β-Si₃N₄(0001) (6.0 NH₂/nm², 6.0 NH/nm²), C atom (in a molecule with no bond to the surface; bonded to 2 H and 2 C) of intact adsorbed Si(nPr)(OMe)3, surface concentration Γ = 0.67 nm⁻² by PBEsol ΔSCF on r2SCAN+rVV10 geometries (remark: not checked against measurements) => core-level C 1s binding-energy shift (relative to C bonded to 2 H and 2 C in gaseous Si(nPr)(OMe)3) -0.85 eV
amorphous indium gallium zinc oxide with an atomic ratio of In:Ga:Zn = 2:1:2, In atom (with a share of the trapped electrons; neighbours O at 2.16, 2.22 and 2.25 Å; H at 2.29 Å; nearest metal Zn at 2.95 Å; 1.82 Å from the defect) at an O vacancy holding one H (charge -1; as H on metal; the missing O was bonded to 3 In and 1 Zn; nearest metals In at 1.8 Å, In at 2.2 Å, Zn at 2.2 Å, In at 2.3 Å and Zn at 3.7 Å) by r2SCAN ΔSCF (remark: not checked against measurements; a learned potential made the glass; it may ionize in a larger cell; metals trap two of the electrons, and in HSE06 such forms are almost never as stable as charge +1; without the cell's charged background, about 0.2 eV higher per unit of positive charge) => In 3d core-level binding energy shift relative to the In average in the defect-free film -0.58 eV
a-In-Ga-O (cation ratio In:Ga = 3:1), In atom (with a share of the trapped electrons; neighbours O at 2.14, 2.22, 2.24, 2.24 and 2.26 Å; nearest metal Ga at 3.15 Å; 1.98 Å from the defect) at an O vacancy (charge 0; the missing O was bonded to 3 In and 1 Ga; nearest metals Ga at 1.6 Å, In at 2.0 Å, In at 2.3 Å, In at 2.7 Å and Ga at 3.4 Å) by r2SCAN ΔSCF (remark: not checked against measurements; a learned potential made the glass; it may ionize in a larger cell) => In 3d core-level binding energy shift relative to the In average in the defect-free film -0.26 eV
B1 MgO, complex formed by substitutional Li on the Mg site and substitutional N on the O site, energetically preferred configuration in each charge state by HSE06 (remark: an unsure charge correction; not checked against measurements) => trace of the relaxation volume tensor for q = +3, EF at the VBM 15.5 Å^3, ΔV_rel (q = +3, EF = EC) 46.5 Å^3
2H-MoTe₂, substitutional Be on the Mo site by r2SCAN+rVV10 (remark: this charge state isn't settled) => Q_Bader(Be), q = +2 1.38 e, Q_Bader(Be), q = +1 1.37 e, Q_Bader(Be), q = 0 1.39 e, Q_Bader(Be), q = -1 1.42 e
(101)-oriented alpha-cristobalite SiO₂ with 4.9 Q3 Si-OH surface sites per nm², gain peak (mostly the O-H stretch of hydrogen-bonded OH bonded to Si; the higher in wavenumber of 2 such) in the infrared difference spectrum (after less before, reacting groups only, field normal to the surface, 20 cm-1 line width) of the step O-H* + RuCpEt(CO)2 → O-Ru(C5H5)(CO)2* + C2H6, simulation cell of 1.6 nm² by r2SCAN+rVV10 (remark: not checked against measurements; the product may have lower forms) => increase in infrared intensity per cell (equivalent single line of the same height) 5.6 km/mol
the reaction Al(C2H5)Cl2* → AlCl2* + C2H5* on Al/Ru-terminated RuAl(110) by rev-vdW-DF2 => d(Al–C) at the transition state for the bond being cleaved 2.32 angstrom, magnitude of the imaginary vibrational wavenumber at the saddle point, slab kept rigid 110 1/cm, transition-state net Bader charge of the adsorbate 0.10 e, zero-point energy correction to the forward activation energy -0.01 eV
a-Ga-Zn-O (cation ratio Ga:Zn = 1:1), Zn atom (bonded to 5 O at 1.94 to 2.38 Å), melt-quench model no. 8, without defects by LAK on r2SCAN geometries (remark: such values missed their lab check; a learned potential made the glass) => ⁶⁷Zn quadrupolar coupling constant C_Q 12.3 MHz
a-Ga-Zn-O (cation ratio Ga:Zn = 2:1), O atom (bonded to 3 Ga and 1 Zn at 1.94 to 2.09 Å), melt-quench model no. 6, without defects by r2SCAN with semicore states (remark: such values missed their lab check; a learned potential made the glass; the sign means little, as η is near 1) => ¹⁷O quadrupole coupling constant (C_Q) 2.91 MHz
low-density a-InGaZnO₄ (ρ = 4.75 g/cm³), Zn atom (neighbours O at 1.94, 1.99, 2.00 and 2.02 Å; nearest metal Zn at 2.83 Å; 3.67 Å from the defect) at an O vacancy (charge +1; the missing O was bonded to 2 In and 1 Zn; nearest metals In at 2.1 Å, Zn at 2.4 Å, Zn at 2.8 Å, Zn at 3.7 Å and Ga at 4.0 Å) by HSE06 on r2SCAN geometries (remark: not checked against measurements; a learned potential made the glass; the isotropic part lacks core polarization; this form is never the stable one in HSE06) => A_iso(⁶⁷Zn) 12.0 MHz, smallest-magnitude principal value of the ⁶⁷Zn hyperfine tensor 11.4 MHz, principal value of A(⁶⁷Zn) with the second-largest magnitude 11.6 MHz, zinc-67 principal hyperfine parameter A of largest magnitude 13.0 MHz
HfO₂(1̄11) (monoclinic, hydroxylated, 2.3 terminal OH nm⁻² + 2.3 bridging OH nm⁻²), N atom (in C10H24N3W; bonded to 2 C and W, and to Hf of the surface) of the adsorbed product of the step O-H* + W(NtBu)2(NMe2)2 → O-W(NtBu)2(NMe2)* + HNMe2, surface concentration Γ = 0.76 nm⁻² by PBEsol ΔSCF on r2SCAN+rVV10 geometries (remark: not checked against measurements; the product may have lower forms) => N 1s CLS vs. N bonded to 2 C and W in the free W(NtBu)2(NMe2)2 molecule 0.06 eV
HfSiO4 (space group I41/amd), K on Si's site, in the growth that favours it most, with chemical potentials relative to the elements of -2.91 eV for K and -7.1 eV for Si by r2SCAN with HSE06 band edges + a polaron self-interaction correction (remark: not converged with the cell's size; not checked against measurements) => formation energy at the VBM for charge state -2 13.93 eV
the reaction N2H4* → NH2NH* + H* on Ru(0001) precovered with 1.9 (MeCp) per nm², 1.59 nm² cell by harmonic transition-state theory on optB88-vdW//rev-vdW-DF2 (remark: the same calculation in rev-vdW-DF2 missed its lab check on clean surfaces' barriers) => log10 of the rate constant of the forward reaction in s⁻¹ at 200 °C 7.0, log10 of the rate constant of the forward reaction in s⁻¹ at 300 °C 8.0, log10 of the rate constant of the forward reaction in s⁻¹ at 400 °C 8.7, log10 kb (s⁻¹ per site, unit coverages) at 300 °C 0.8
c-BN, B-on-N antisite, charge +3, spin 1/2, about C1 symmetry, nucleus: B with 4 N at 1.53 to 1.61 Å, 2.32 Å from the atom with the most spin by PBEsol on HSE06 geometries (remark: this charge is never the stable one) => ¹¹B Fermi contact term A_iso 13.8 MHz, ¹¹B anisotropic hyperfine constant b (A∥ = a + 2b) 1.39 MHz, ¹¹B nuclear quadrupole coupling eQV_zz/h 1.09 MHz, ∫(ρ↑ − ρ↓) dV over the atom's Voronoi cell 0.011 electrons
baddeleyite (ZrO₂), complex formed by substitutional F on the O site and substitutional Nb on the Zr site, charge 0, spin 1, on the O site with 3 Zr at a mean 2.09 Å, about C1 symmetry, nucleus: Zr with 7 O at 2.06 to 2.27 Å, 3.38 Å from the atom with the most spin by PBEsol on HSE06 geometries (remark: hardly checked against measurements for such a metal; the isotropic part is numerically unsure by about 3 MHz; the isotropic part lacks core polarization) => isotropic ⁹¹Zr HFCC -5.05 MHz
amorphous ZrF4, reaction Zr(acac)3* + F* + Hacac(g) → Zr(acac)4* + HF(g) at a top Zr atom (originally bonded to 6 F), 1.39 nm² cell by r2SCAN+rVV10 (remark: not checked against measurements; a state may be metastable; crowded by its periodic images; one site of one small amorphous model) => reaction energy of the ligand uptake step 0.96 eV